DFT results

Within PET-OMat-S (machine-learned potential), monoclinic AgCNS (+3% shear strain between [010] and [100]) is found to have an elastic strain energy of 0.269 meV per atom and a shear component of the stress tensor of 0.158 GPa.
Within PET-OMat-S (machine-learned potential), Mg2CdZn3Te6 [P3m1] (+0.8% biaxial strain in the (0001) plane) is found to have an elastic strain energy of 0.926 meV per atom and an average in-plane stress (σxx + σyy)/2 (tensile > 0) of 0.570 GPa.
Within SOGGA, In3GaPSb3 [Pm] (+4.5% shear strain between [001] and [010]) is found to have an elastic strain energy of 4.739 meV per atom and a shear component of the stress tensor of 1.128 GPa.
Within DFT-LDA, GeBi₄Te₇ [P3̄m1] (-3% biaxial strain in the (0001) plane) is found to have an elastic strain energy of 14.31 meV per atom and an average in-plane stress (σxx + σyy)/2 (tensile > 0) of -2.475 GPa.
Within r2SCAN meta-GGA, LiVTe₂ [P6₃/mmc] (+2% biaxial strain in the (0001) plane, other dimensions held) is found to have an elastic strain energy of 7.179 meV per atom and an average in-plane stress (σxx + σyy)/2 (tensile > 0) of 2.551 GPa.
Within PET-OMat-S (machine-learned potential), ordered Hf₀.₅Zr₀.₅Mn₂ [F4̄3m] (+0.5% uniaxial strain along [110]) is found to have an elastic strain energy of 0.086 meV per atom and a uniaxial normal stress (compression negative) of 0.413 GPa.
Within PET-OMAD-S (machine-learned potential), copper(I) tetracyanoborate [P4̄3m] (+2.4% biaxial strain in the (111) plane) is found to have an elastic strain energy of 2.673 meV per atom and an average in-plane stress (σxx + σyy)/2 (tensile > 0) of 1.533 GPa.
Within DFT-LDA, scandium tantalate [I4̄m2] (-2.25% uniaxial strain along [001], other dimensions held) is found to have an elastic strain energy of 4.690 meV per atom and a uniaxial normal stress (compression negative) of -4.581 GPa.